formula & space group & case & functional & phonon-limited electrical resistivity at 300 K (r2SCAN, including any spin-orbit correction) [μΩ·cm] & electronic mean free path ℓ at T = 300 K from r²SCAN, with any spin–orbit coupling correction included [nm] \\
\hline
LiZr$_{3}$N$_{4}$ & #221 & spin-orbit: if heavy & phonons alone in r2SCAN, at 300 K & 20.80 & 9.0 \\